Simulation summary

compound & space group & functional & hole mass (harmonic mean over directions) [m_e] \\
\hline
NaSbO2 & C2/c & r2SCAN & 1.083 \\